Simulation summary

| Formula | Symmetry | System | Method | Remark | Substitutional energy [eV] |
|---|---|---|---|---|---|
| β-HgS | - | vanadium replacing Hg, site fraction 1/27 | optPBE-vdW | doubtful: it includes the strain energy of another functional's geometry | -1.35 |
| Pt3Al | P4/mbm | As substituting for Al, 1 in 8 | r2SCAN+SOC | doubtful: it includes the strain energy of another functional's geometry | 2.61 |
| Al4N2PAs | P3m1 | C substituting for As, 1 in 4 | PBEsol | - | -0.61 |
| tetragonal copper zinc tin selenide Cu2ZnSnSe4 | I-42m | Ge replacing Se, site fraction 1/16 | LDA | doubtful: it includes the strain energy of another functional's geometry | 1.87 |
| rhombohedral Al4C3 | R-3m | Se substituting for C (5-fold site), 1 in 27 | r2SCAN+D3(BJ)+SOC | doubtful: it includes the strain energy of another functional's geometry | 3.35 |
| orthorhombic lanthanum tantalum oxide LaTaO4 | Cmc21 | H replacing O (site 3 of 4), site fraction 1/16 | HSE06 | doubtful: it includes the strain energy of another functional's geometry | 5.34 |
| cubic cobalt aluminum silicide Co2AlSi | Fm-3m | Ga replacing Si, site fraction 1/8 | HSE06 | doubtful: it includes the strain energy of another functional's geometry | 0.80 |
| TiRu2Ni2Al3 | Cm | Sc substituting for Ti, 1 in 4 | r2SCAN+rVV10+SOC | - | 0.22 |
| In4Al3As2Sb5 | Cm | Zn substituting for Al (next to 4 Sb), 1 in 9 | r2SCAN | - | 0.64 |
| orthorhombic Ca-Pt-In compound CaPt2In7 | Fmmm | Zn replacing In (12-fold site), site fraction 1/21 | PET-OMat-S (machine-learned potential) | - | 0.20 |
| Ca4TiN4 | P-1 | Sc substituting for Ti, 1 in 4 | PBEsol | - | 2.38 |
| monoclinic zirconium tantalum molybdenum carbide Zr2Ta2MoC5 | C2/m | P replacing C (next to 6 Ta), site fraction 1/15 | r2SCAN | - | 1.44 |
| monoclinic mercury phosphide HgP2 | Cm | As replacing P (site 2 of 2), site fraction 1/24 | LDA | doubtful: it includes the strain energy of another functional's geometry | 0.17 |
| In7GaAs8 | I-4m2 | Te substituting for As (next to 4 In), 1 in 16 | PET-MAD-S 1.6 (machine-learned potential) | - | -0.21 |
| cubic magnesium titanium oxide Mg6TiO8 | Fm-3m | Sb replacing Mg, site fraction 1/24 | r2SCAN | - | 7.96 |
| cubic Hf-Ti-Al compound HfTiAl4 | F-43m | Ga replacing Al, site fraction 1/32 | SCAN+rVV10 | doubtful: it includes the strain energy of another functional's geometry | -0.23 |
| CaAu2In | Fm-3m | Hg substituting for Au, 1 in 16 | optB88-vdW | doubtful: it includes the strain energy of another functional's geometry | 0.47 |
| NaCl-type PuSe | - | Ta replacing Pu, site fraction 1/16 | PBEsol | - | 3.60 |
| M'-TaYO4 | - | Sn replacing Y, site fraction 1/4 | PBEsol | doubtful | 6.94 |
| triclinic tantalum niobium titanium carbide Ta3Nb2TiC6 | P-1 | Si replacing C (next to 2 Nb, 3 Ta and 1 Ti), site fraction 1/12 | HSE06 | - | 3.68 |
| cubic Sr-Mg-Ag compound Sr2MgAg | Fm-3m | Cd replacing Mg, site fraction 1/8 | HSE06 | - | -0.64 |
| trigonal AlIn5As4Sb2 | P3m1 | Zn replacing In (site 2 of 5), site fraction 1/15 | GAM | - | 0.54 |
| monoclinic AlICl6 | P21 | Te replacing I, site fraction 1/6 | r2SCAN+D3(BJ) | - | -0.83 |
| orthorhombic Nb8AsP7 | Amm2 | C replacing P (site 3 of 5), site fraction 1/14 | r2SCAN+SOC | doubtful: it includes the strain energy of another functional's geometry | 2.57 |
| LaYAl2 | Fm-3m | Ni substituting for Al, 1 in 16 | LDA | doubtful: it includes the strain energy of another functional's geometry | 1.11 |
| monoclinic NaH2S2O4 | C2 | Se replacing S (2-fold site), site fraction 1/8 | HSE06 | - | 0.17 |
| tetragonal Hf5BN4 | I4/m | O replacing N, site fraction 1/12 | r2SCAN | - | -1.24 |
| ScOBr | - | Zr replacing Sc in a sheet, site fraction 1/8 | PBEsol | doubtful | 2.11 |
| orthorhombic GaInPAs | Pmm2 | S replacing P (next to 2 Ga and 2 In), site fraction 1/8 | rMS-RPBEl | doubtful: it includes the strain energy of another functional's geometry | 0.39 |
| double perovskite La2MgGeO6 | - | Cd replacing La, site fraction 1/6 | r2SCAN | - | 8.44 |
| AuAg2 | Fddd | Pd substituting for Au, 1 in 8 | rev-vdW-DF2 | doubtful: it includes the strain energy of another functional's geometry | -0.06 |
| orthorhombic TlMgKSiTe4 | I222 | Br replacing Te, site fraction 1/16 | r2SCAN | - | -0.22 |